[one-shot HSE06 on r2SCAN+rVV10 orbitals and geometries] unsupported 8-cation-layer ZrO2 (100) slab cleaved from the tetragonal P42/nmc phase, indices w.r.t. 3.6×3.6×5.2 Å cell, O swapped for 2 F on both sides, 2× per side per 37 Å² (remark: not checked against measurements; the k-mesh can miss a band edge): ionisation energy (mean of both faces) = 10.54 eV, electron affinity χ (two-surface average) = 4.57 eV, calculated energy gap (counting any surface states) = 6.0 eV
[one-shot HSE06 on r2SCAN+rVV10 orbitals and geometries] free-standing (0001) film of 5 cation layers cut from layered hexagonal (P63/mmc) GaN, hkl relative to a 3.3 Å × 3.3 Å × 4.7 Å cell, unpassivated (remark: this method missed its lab check; the k-mesh can miss a band edge): ionization energy from the bulk VBM averaged over both surfaces = 5.46 eV
[one-shot HSE06 on r2SCAN+rVV10 orbitals and geometries] a free-standing (110) film of 3 cation layers cut from zinc blende (F-43m) ZnO, indexed on a 4.5 × 4.5 × 4.5 Å cell, bare (remark: not checked against measurements; the k-mesh can miss a band edge): ionisation energy (mean of both faces) = 7.02 eV, electron affinity χ (two-surface average) = 3.90 eV, calculated energy gap (counting any surface states) = 3.1 eV
[HSE06 on r2SCAN+rVV10 geometries] substrate-free HfO2 film 6 cation layers thick, cut parallel to the (100) plane of the monoclinic P21/c crystal, 2 O replaced by NH on each surface per 27 Å² cell (remark: not checked against measurements; sensitive to the arrangement of H; the k-mesh can miss a band edge): ionisation energy (mean of both faces) = 6.38 eV, electron affinity χ (two-surface average) = 1.49 eV, calculated energy gap (counting any surface states) = 4.9 eV
[r2SCAN+rVV10] a free-standing (101) film of 2 cation layers cut from tetragonal (P42/nmc) Hf0.5Zr0.5O2, indexed on a 3.6 × 3.6 × 5.2 Å cell, Hf and Zr in alternate planes, with 4 H2O taken up on each face per 45 Å² cell (remark: not checked against measurements; sensitive to the arrangement of H; the k-mesh can miss a band edge): ionisation energy (mean of both faces) = 6.02 eV, electron affinity χ (two-surface average) = 1.04 eV, calculated energy gap (counting any surface states) = 5.0 eV
[one-shot HSE06 on r2SCAN+rVV10 orbitals and geometries] 6-cation-layer rutile (P42/mnm) TiO2(110) slab in vacuum, uncovered surfaces, 2×1 periodic cell (remark: not checked against measurements; the k-mesh can miss a band edge): ionisation energy (mean of both faces) = 8.31 eV
[one-shot HSE06 on r2SCAN+rVV10 orbitals and geometries] substrate-free Hf0.5Zr0.5O2 film 6 cation layers thick, cut parallel to the (-111) plane of the monoclinic P21/c crystal, Hf and Zr in alternate planes, bare, doped with 1 Si for Hf per 44 Å² cell, dopants in the middle layers (remark: not checked against measurements; the k-mesh can miss a band edge): ionisation energy on the higher-vacuum-level side = 7.60 eV, ionization energy of the surface with the lower vacuum level = 7.14 eV, χ (face with higher E_vac) = 2.79 eV, E_vac − E_CBM on the side where the vacuum level is lower = 2.34 eV, calculated energy gap (counting any surface states) = 4.8 eV
[r2SCAN+rVV10] a free-standing (100) film of 6 cation layers cut from polar orthorhombic (Pca21) ZrO2, polar axis c, 1×2 cell, bare, doped with 1 Ti for Zr per 51 Å² cell, dopants in the second cation layer (remark: not checked against measurements; the doped film is only metastable; the k-mesh can miss a band edge): ionisation potential of the dopant-side surface = 7.56 eV, ionization energy I of the face farther from the dopants = 7.58 eV, electron affinity (E_vac − E_C), near-dopant face = 4.12 eV, E_vac − E_CBM at the far surface = 4.14 eV, calculated energy gap (counting any surface states) = 3.4 eV